Calculations on H transfer to the surface (SiH₂Cl₂* → SiHCl₂* + H*) on the Si-terminated NbSi₂(10-12) slab with a preadsorbed I layer of 5.2 atoms nm⁻² (slab cell with a surface area of 1.53 nm²) with RPBE//rev-vdW-DF2 (remark: the layer rearranges into a higher form than its reference, and a lower one may exist; the barrier may be far too high, as the top wasn't joined to the reactant; any barrier to entering the layer is left out; no saddle, as the path falls straight to the products) yield an E_a,app along the proposed path (gas-phase reactant as reference) of 1.02 eV.

Calculations on the surface reaction Al(C₂H₅)₃(a) → Al(C₂H₅)₂(a) + C₂H₅(a) on Al-terminated Al₃Ti(110) with Cl preadsorbed at 10.0 atoms nm⁻² (slab cell with a surface area of 1.4 nm²) with r²SCAN+rVV10//rev-vdW-DF2 (remark: the same calculation in rev-vdW-DF2 missed its lab check on clean surfaces' barriers; the layer has a lower arrangement that the search missed; the surface itself rearranges; may include a further rebuilding of the surface; no saddle was found on the path) yield an E_a,app along the proposed path (gas-phase reactant as reference) of -0.41 eV.

With RPBE//rev-vdW-DF2, we obtain for the surface reaction IrCl(CO)₃* → Ir(CO)₃* + Cl* over IrSi(011), Si-terminated, axes b < a < c, with a preadsorbed Si density of 7.6 per nm² (slab cell with a surface area of 1.57 nm²) (remark: no saddle, as the path falls straight to the products; the top lies below the separated reactants or products) an E_a,app along the proposed path (gas-phase reactant as reference) of -1.59 eV.

Calculations on the reaction Al(C2H5)3* → Al(C2H5)2* + C2H5* on Al-terminated RuAl(100) precovered with 2.5 (EtCp) per nm² (1.61 nm² cell) with optB88-vdW//rev-vdW-DF2 (remark: the same calculation in rev-vdW-DF2 missed its lab check on clean surfaces' barriers; the barrier may be far too high, as the path may not begin at the reactant's lowest pose; the layer rearranges into a higher form than its reference, and a lower one may exist; the search may have missed a lower arrangement of the layer; any barrier to entering the layer is left out; no saddle, and the path may rise further) yield an E_a,app along the proposed path (gas-phase reactant as reference) of -0.06 eV.

With rev-vdW-DF2, we obtain for Al(CH₃CH(CH₂)CH₃)3(ads) → Al(CH₃CH(CH₂)CH₃)2(ads) + CH₃CH(CH₂)CH₃(ads) on NiAl(110) (Al/Ni termination) precovered with 7.3 CO per nm² (slab cell with a surface area of 1.64 nm²) (remark: this method missed its lab check on clean surfaces' barriers; the barrier may be far too high, as the top wasn't joined to the reactant; any barrier to entering the layer is left out; no saddle, as the path falls straight to the products) an E_a,app along the proposed path (gas-phase reactant as reference) of 0.03 eV.

With rev-vdW-DF2, we obtain for the reaction RhCl(CO)2* → RhCl(CO)* + CO* on Si-terminated MnP-type RhSi(011) (axes b < a < c) precovered with 7.6 CH3 per nm² (slab cell with a surface area of 1.58 nm²) (remark: this method missed its lab check on clean surfaces' barriers; the layer rearranges into a higher form than its reference, and a lower one may exist; the search may have missed a lower arrangement of the layer; the barrier may be far too high, as the top wasn't joined to the reactant; no saddle, as the path falls straight to the products) an E_a,app along the proposed path (gas-phase reactant as reference) of -1.49 eV.

Calculations on TiBr₄* → TiBr₃* + Br* on Si-terminated C54-TiSi₂(111) with preadsorbed N(CH₃)₂ at 3.7 nm⁻² (slab cell with a surface area of 1.36 nm²) with rev-vdW-DF2 (remark: this method missed its lab check on clean surfaces' barriers; the surface itself rearranges; the layer rearranges into a higher form than its reference, and a lower one may exist; the barrier may be far too high, as the top wasn't joined to the reactant; no saddle, as the path falls straight to the products) yield an E_a,app along the proposed path (gas-phase reactant as reference) of 0.53 eV.

Calculations on the reaction SiHF3* → SiF3* + H* on Ir(100) with r²SCAN+rVV10//rev-vdW-DF2 (remark: the same calculation in rev-vdW-DF2 missed its lab check; it probably has a faster way to split; no saddle was found on the path; a reactant or product has no intact minimum) yield an E_a,app along the proposed path (gas-phase reactant as reference) of -0.29 eV.